Calculated properties

crystal	space group	case	functional	remark	result
HfCl4 on GaAs(110) where each outermost Ga holds one OH and each outermost As holds one H	-	associative (non-dissociative) adsorption at 0.74 nm⁻²	ωB97M-V//r2SCAN+rVV10	not checked against measurements; the surface is metastable, as it has a lower form; at best metastable, as a reacted form is lower in r2SCAN+rVV10	ΔE_ads (negative means binding) -1.85 eV
the reaction MoN* → Mo* + N* on Mo(110)	-	-	optB88-vdW//rev-vdW-DF2	this method puts whole depositions too far uphill	ΔE of reaction with adsorbates at infinite separation 0.00 eV
amorphous In-Zn mixed oxide with a molar In-to-Zn ratio of 1:3	-	O atom (bonded to 1 In and 3 Zn; 2.88 Å from the defect) at interstitial H (charge -1; as H on metal; nearest metals Zn at 1.6 Å, Zn at 1.7 Å, Zn at 2.6 Å, Zn at 2.6 Å and Zn at 2.8 Å)	r2SCAN	such values missed their lab check; a learned potential made the glass; usually not the lowest form at this charge; includes a lasting rearrangement of the glass	electric quadrupole coupling constant C_Q of the O-17 nucleus 1.33 MHz; η (EFG) 0.83
In-Ga-Zn oxide (amorphous, 3:1:2 metal atomic ratio)	-	Zn atom (bonded to 4 O; 3.30 Å from the defect) at an O vacancy holding one H (charge +1; as H on metal; the missing O was bonded to 3 In and 1 Zn; nearest metals Zn at 2.0 Å, In at 2.2 Å, In at 2.5 Å, In at 2.5 Å and In at 3.6 Å)	LAK on r2SCAN geometries	such values missed their lab check; a learned potential made the glass	QCC C_Q for Zn-67 19.5 MHz
beta-Si3N4	P63/m, no. 176	In_Si center, defect charge -1, conc. 1E20 cm-3, w/o free-carrier scattering, directional avg.	HSE06 (partly with r2SCAN force constants) + T-matrix and Boltzmann transport	the same calculation in r2SCAN missed its lab check on dopants that give free carriers; the defect's scattering is probably a little low; may not be converged in the phonon mesh; this method makes the pure crystal's conductivity far too high	kL (T = 200 K) 83.3 W/(m·K); kL (T = 400 K) 52.4 W/(m·K); kL (T = 600 K) 39.5 W/(m·K)
hydroxylated α-cristobalite SiO2(101) with 4.9 single silanols per nm²	-	reaction O-H* + SiH4 → O-SiH3* + H2 (first ligand exchange), 1.63 nm² slab cell	transition-state theory on rev-vdW-DF2//r2SCAN+rVV10	r2SCAN+rVV10 missed its lab check on barriers	log10 k (s⁻¹) for barrier crossing from the adsorbed state, 300 °C -2.2
ordered Hf0.5Zr0.5O2	P21, no. 4	Cr_Hf center, chemically ordered alloy	DD-RSH-CAM	-	closest chromium–oxygen distance, charge state +1 1.86 Å; displacement of Cr from the lattice site in charge state +1 0.34 Å; closest chromium–oxygen distance, charge state 0 1.78 Å; displacement of Cr from the lattice site in charge state 0 0.26 Å; closest chromium–oxygen distance, charge state -1 1.94 Å; displacement of Cr from the lattice site in charge state -1 0.28 Å
the gas-phase ion-pair formation e⁻ + GeH3(NMe2) → GeH3⁻ + NMe2⁺ + e⁻	-	-	r2SCAN-D4//ωB97X-D3(BJ)	not checked against measurements; a ground state's spin is unsure; the ion is taken intact, though it has a lower isomer	0 K thermochemical limit for the reaction 9.76 eV
F_i defect in amorphous In-Ga-Zn oxide, cation ratio In:Ga:Zn = 1:3:2	-	fluoride site in the -1 state, cation–F distances 2.12 Å (In), 2.35 Å (Zn), 2.39 Å (In), EF at the CB edge, vs. ½F2	DD-PBE0	a learned potential made the glass; not checked against measurements; one site in one model	defect formation energy, q = -1 -3.98 eV
gas-phase dissociation SiH2(SMe2) → SiH(SMe2) + H	-	-	B2GP-PLYP-D3(BJ)//ωB97X-D3(BJ)	not checked against measurements	bond dissociation energy (BDE) at 0 K 3.16 eV
bare (110) face of tungsten	-	tetrakis(dimethylamido)hafnium adsorbed on a full inhibitor layer of aniline (bound by aniline → C6H6N* + ½ H2; 2.0 per nm²), less one molecule per cell,, lateral cell area: 1.48 nm²	transition-state theory on optB88-vdW//r2SCAN+rVV10	not checked against measurements; with estimated vibrations	activation energy of non-dissociative desorption at 250 °C (Arrhenius) 2.25 eV; log10(k_des/s⁻¹) for molecular desorption at 150 °C -3.1; log10(k_des/s⁻¹) for molecular desorption at 250 °C 2.0; log10(k_des/s⁻¹) for molecular desorption at 350 °C 5.5
amorphous HfO2 with 6.7 OH per nm², carrying the product of MoCl5 → MoCl4* + Cl*	-	H2 adsorbed, 1.19 nm² cell	ωB97M-V//r2SCAN+rVV10	not checked against measurements; one patch of a glass that a learned potential made	molecular adsorption energy (negative if bound) -0.07 eV
Ti3Rh5	Pbam	r2SCAN structure, axes c < a < b	PBEsol	-	ballistic conductance per unit area across the (111) plane 0.395 ×10¹⁵ S/m²
splitting of chemisorbed or physisorbed Al(CH3)Cl into AlCl* + CH3* on aluminum-terminated θ-CuAl2(001)	-	-	rev-vdW-DF2	this method puts whole depositions too far uphill	ΔE of reaction with adsorbates at infinite separation 0.33 eV
gas-phase ion-pair formation e⁻ + Ir(Me-amd)(CO)2 → Ir(Me-amd)(CO)⁻ (rearranged) + CO⁺ + e⁻	-	Me-amd: N,N'-dimethylacetamidinato	B2GP-PLYP-D3(BJ)//ωB97X-D3(BJ)	not checked against measurements	0 K thermochemical limit for the reaction 15.69 eV
amorphous SiC:H dielectric whose H atomic fraction is 42% (represented by Si40C44H60)	-	reaction Si-H + NH3 → Si-NH2 + H2 of one molecule with one Si-H bond, cleavage of one typical 1.49 Å bond between the attacked Si (bonded to 2 H, 2 C) and H (bonded to 1 Si)	r2SCAN on r2SCAN+rVV10 geometries	not checked against measurements; the glass is a bond-switching model	relative energy ΔE of the reactant complex (free gas + empty glass = 0) 0.18 eV